crystal; system; method; remark; result
a free-standing (001) film of 6 cation layers cut from θ (C2/m) Al2O3; indexed on a 11.8 × 2.9 × 5.6 Å cell, 2×1 cell, with 2 HF taken up on each face per 34 Å² cell; one-shot HSE06 on r2SCAN+rVV10 orbitals and geometries; not checked against measurements; "surface energy γ (mean of both faces, relative to the crystal and free HF at 0 K) -0.72 J/m²; 0 K formation energy E_f relative to bulk corundum (R3̄c) and HF(g) -82.3 meV per cation; energy of the crystal that it was cut from relative to the bulk α (corundum, R-3c) phase 45.1 meV per cation; adsorption energy per HF relative to the bare film (negative if favorable) -3.273 eV"
melt-quenched amorphous InGaZnO₄ (quench rate 3 K/ps); "O atom (bonded to 2 In, 1 Ga and 1 Zn; 2.87 Å from the defect) at an O vacancy holding one H (charge +1; as H on metal; the missing O was bonded to 2 In and 1 Zn; nearest metals Zn at 1.8 Å, In at 2.1 Å, In at 2.1 Å, Ga at 3.3 Å and Zn at 3.5 Å)"; DFT-r2SCAN; "such values missed their lab check; a learned potential made the glass"; "oxygen-17 quadrupolar coupling C_Q 2.80 MHz; quadrupolar asymmetry parameter η_Q 0.19"
O₂ interstitial in amorphous In-Zn oxide with a cation ratio of In:Zn = 5:1; at the edge of a void, where it stays an S = 1 O₂ molecule at net charge 0, neither O attached to a metal, electron chemical potential at the CBM, O₂ gas reservoir; DFT-r2SCAN; "a learned potential made the glass; not checked against measurements, and a related check on crystals missed; without dispersion; one site in one model"; "formation energy at charge 0 1.04 eV; formation energy at charge -1 1.12 eV"
hexagonal wurtzite Al₀.₇₅Sc₀.₂₅N with 4.17% anion-site As doping; unstressed single-domain crystal, disorder represented by a single Al₃₆Sc₁₂N₄₆As₂ quasirandom cell; DFT-PBEsol; not checked against measurements; "C11 296 GPa; C12 140 GPa; C13 116 GPa; C33 243 GPa; C44 89 GPa"
Na_B in free-standing monolayer h-BN; -; dielectric-dependent range-separated hybrid r2SCAN; such values missed their lab check; "(0/+1) charge transition level above the VBM 1.29 eV; (+1/0) transition level referenced to vacuum -6.55 eV; (-1/0) charge transition level above the VBM 4.59 eV; (0/-1) transition level referenced to vacuum -3.25 eV; (-2/-1) charge transition level above the VBM 6.76 eV; (-1/-2) transition level referenced to vacuum -1.08 eV"
gallium zinc oxide (amorphous, 1 Ga per 1 Zn); "O atom (bonded to 2 Ga and 1 Zn; 3.79 Å from the defect) at interstitial H (charge -1; as a hydroxyl; nearest metals Ga at 2.4 Å, Zn at 2.4 Å, Ga at 2.7 Å, Ga at 2.8 Å and Ga at 2.8 Å)"; DFT-r2SCAN; "not checked against measurements; a learned potential made the glass; metals trap two of the electrons, and in HSE06 such forms are almost never as stable as charge +1; includes a lasting rearrangement of the glass; without the cell's charged background, about 0.2 eV higher per unit of positive charge; with the core hole its sign may differ"; "initial-state contribution to the O 1s binding energy shift from the average over O atoms in the defect-free film -0.21 eV; initial-state O 1s core-level binding energy shift relative to the same atom in the defect-free structure 0.13 eV"
CH3CH(CH3)OH adsorbed on Mo(110) precovered with 1.7 PhEt per nm²; 1.75 nm² cell, PhEt: ethylbenzene; RPBE//rev-vdW-DF2; "the same calculation in rev-vdW-DF2 missed its lab check on clean surfaces; the search may have missed a lower arrangement of the layer; the clean surface's cell may differ in width"; change in E_ads with respect to the pristine surface (positive = less strongly bound) 0.38 eV
pristine wurtzite ZnO(101̄0); reaction ZnCl2* + PEt3(g) → ZnCl2(PEt3)* at a top Zn atom (originally bonded to 3 O), A = 1.34 nm² per surface cell; r2SCAN+rVV10; "not checked against measurements; a state may be metastable"; ligand-uptake reaction energy -1.72 eV